1. Cu2ZrSe2S [C2/m]: hybrid DFT (HSE06) computed electronic band gap 1.10 eV
2. NaTlReCl6 [P-31c]: hybrid DFT (HSE06) computed electronic band gap 2.81 eV
3. TaNb2Mo3 [P4/mmm]: DFT (r2SCAN) average volume of tantalum atoms by Bader partitioning 15.6 Å^3, average volume of niobium atoms by Bader partitioning 15.0 Å^3, average volume of molybdenum atoms by Bader partitioning 18.1 Å^3
4. Sn4BiSb3 [Pm-3m]: r2SCAN+rVV10 ΔE_f 0.02 eV/atom
5. La6As3TeS2 [C2/m]: r2SCAN+rVV10 ε′(633 nm) 6.0, absorptive part ε_2 of the complex permittivity for 633 nm light 1.4
6. L12 La3In [Pm-3m]: DFT (r2SCAN) site-projected magnetic moment of La 0.20 Bohr magnetons
7. Mg3GaN [Pm-3m]: DFT (r2SCAN) minimum Mg–N interatomic distance 2.13 Å, minimum Mg–Ga interatomic distance 3.01 Å
8. CH6Cl6N3Sb [P2_1/c]: r2SCAN+rVV10 minimum N–H interatomic distance 1.01 Å, minimum C–N interatomic distance 1.33 Å, minimum Sb–Cl interatomic distance 2.38 Å
9. Y2ReB6 [Pbam]: DFT (r2SCAN) ρλ along the worst axis 119 ×10⁻¹⁶ Ω m²
10. Np2H4S [R-3m]: r2SCAN shifted to the HSE06 gap ordinary refractive index at 589 nm 3.35, index of refraction along c at a wavelength of 589 nm 2.96
11. Pb2PtBr8 [C2/m]: r2SCAN+rVV10 ΔE_f -0.68 eV/atom
12. RaFe2Se3 [Pm]: hybrid DFT (HSE06) computed electronic band gap 2.01 eV